DFT results

When Li2SrSnTeSe3 in Cm is calculated with hybrid DFT (HSE06) (remark: doubtful: it includes the strain energy of another functional's geometry), the energy of mixing from Li2SrSnSe4 and Li2SrSnTe4 in the I-42m structure is 9.807 meV/atom.